DFT results

When S1 Sn1 Te1 (C2, No. 5) is calculated with HISS, the computed widest gap near the Fermi level is 2.190 eV and the computed gap between filled and empty levels is 2.190 eV.
We ran PBEsol+U on a neutral Mo-on-V antisite in VMoF6 (R-3) (32-atom cell) (remark: doubtful) and found that its computed widest gap near the Fermi level is 0.655 eV.
When a neutral S-on-Se antisite (SSe) (next to 5 Pb and 1 Sn) in Pb5 S4 Se2 Sn1 (Pm, No. 6) (24 atoms/cell) is calculated with DFT (r2SCAN), the computed widest gap near the Fermi level is 0.489 eV and the computed gap between filled and empty levels is 0.489 eV.
When a Co-on-As substitution (CoAs) (3-fold site) in As2 Se3 (C2/m, No. 12) (1/12 substitution) is calculated with GW (G0W0 from r2SCAN), the computed widest gap near the Fermi level is 0.953 eV and the computed gap between filled and empty levels is 0.953 eV. In the lab, undoped As2 Se3 (amorphous) shows an optical gap of 1.76 eV (298 K, Tauc gap).